Calculated properties

TASK on r2SCAN+rVV10 geometries gives the short-circuited Mo(110)/Pca2_1-Hf$_{0.5}$Zr$_{0.5}$O$_{2}$(001)/Mo(110) heterostructure (8 cation planes thick, ordered alloy, bcc Mo strained to fit the film, abrupt single-domain model, polarization counted from cubic fluorite, with Al in place of all the outermost cations and 1/2 O removed for each outermost cation at its top interface, at the bottom electrode) (remark: the same calculation in r2SCAN+rVV10 missed its lab check; includes any change in the interface's bonding) an electron barrier change ΔΦ$_{n}$ upon polarization switching (away from the electrode minus toward it) of -0.04 eV.